DFT results

r2SCAN+U+rVV10 run on Br8CoKMn2 in No. 10 finished: site-projected magnetic moment of Co = -2.66 μ_B, site-projected magnetic moment of Mn = 4.36 μ_B